- BiInPt5 [P4/mmm]: r²SCAN interband ε2 (3 eV) 12, interband ε2 (5 eV) 6.2
- ZrSc5N6 [C2/m]: r²SCAN interband ε2 (3 eV) 6.4, interband ε2 (5 eV) 5.8
- Au2MgBa2 [Ibam]: r²SCAN interband ε2 (0.5 eV) 62, interband ε2 (0.75 eV) 38, interband ε2 (1 eV) 27, interband ε2 (1.25 eV) 22, interband ε2 (1.5 eV) 19, interband ε2 (2 eV) 13
- Zn4IrRh5 [P4/mmm]: r²SCAN interband ε2 (3 eV) 14, interband ε2 (5 eV) 5.4